Calculated properties

melt-quenched amorphous InGaZnO4 (quench rate 3 K/ps), In atom (bonded to 6 O at 2.06 to 2.24 Å), defect-free, quenched sample 1
functional: LAK on r²SCAN geometries
remark: such values missed their lab check, which had only other elements; a learned potential made the glass
C_Q(¹¹⁵In): -189 MHz

amorphous indium gallium zinc oxide with an atomic ratio of In:Ga:Zn = 3:1:1, In atom (bonded to 6 O; 3.68 Å from the defect) at interstitial H (charge -1; as a hydroxyl; nearest metals In at 2.5 Å, In at 2.6 Å, In at 2.7 Å, Zn at 2.8 Å and In at 2.8 Å)
functional: HSE06 on r²SCAN geometries
remark: such values missed their lab check, which had only other elements; a learned potential made the glass; metals trap two of the electrons, and in HSE06 such forms are almost never as stable as charge +1; includes a lasting rearrangement of the glass
C_Q(¹¹⁵In): 100 MHz

amorphous indium gallium zinc oxide with an atomic ratio of In:Ga:Zn = 3:1:2, In atom (bonded to 5 O; 3.92 Å from the defect) at an O vacancy holding one H (charge +1; as H on metal; the missing O was bonded to 3 In; nearest metals In at 2.0 Å, In at 2.0 Å, In at 2.2 Å, Ga at 3.5 Å and Zn at 3.7 Å)
functional: DFT-r2SCAN
remark: such values missed their lab check, which had only other elements; a learned potential made the glass
C_Q(¹¹⁵In): 206 MHz
quadrupolar asymmetry parameter ηQ: 0.11

non-crystalline In2O3, In atom (bonded to 5 O; 3.48 Å from the defect) at an O vacancy (charge +2; the missing O was bonded to 3 In; nearest metals In at 2.1 Å, In at 2.1 Å, In at 2.3 Å, In at 3.5 Å and In at 3.6 Å)
functional: LAK on r²SCAN geometries
remark: such values missed their lab check, which had only other elements; a learned potential made the glass; includes a lasting rearrangement of the glass
C_Q(¹¹⁵In): 305 MHz

a-InZnO (In:Zn = 1:5), In atom (bonded to 5 O; 3.33 Å from the defect) at an O vacancy holding one H (charge +1; as H on metal; the missing O was bonded to 4 Zn; nearest metals Zn at 1.8 Å, Zn at 1.8 Å, Zn at 2.4 Å, Zn at 2.9 Å and Zn at 3.1 Å)
functional: DFT-r2SCAN
remark: such values missed their lab check, which had only other elements; a learned potential made the glass
C_Q(¹¹⁵In): 92 MHz
quadrupolar asymmetry parameter ηQ: 0.86

amorphous In-Ga-Zn oxide (In:Ga:Zn = 10:1:1), In atom (bonded to 5 O; 3.65 Å from the defect) at an O vacancy (charge 0; the missing O was bonded to 3 In; nearest metals In at 1.8 Å, In at 2.3 Å, In at 2.3 Å, In at 3.1 Å and In at 3.6 Å)
functional: LAK on r²SCAN geometries
remark: such values missed their lab check, which had only other elements; a learned potential made the glass; it may ionize in a larger cell
C_Q(¹¹⁵In): -125 MHz

amorphous indium gallium zinc oxide with an atomic ratio of In:Ga:Zn = 1:1:2, In atom (bonded to 5 O at 2.03 to 2.30 Å), defect-free, quenched sample 2
functional: r²SCAN with semicore states
remark: such values missed their lab check, which had only other elements; a learned potential made the glass
C_Q(¹¹⁵In): -244 MHz

amorphous In-Ga-Zn oxide (In:Ga:Zn = 5:1:6), In atom (bonded to 5 O at 2.09 to 2.36 Å), defect-free, quenched sample 3
functional: r²SCAN with semicore states
remark: such values missed their lab check, which had only other elements; a learned potential made the glass
C_Q(¹¹⁵In): 234 MHz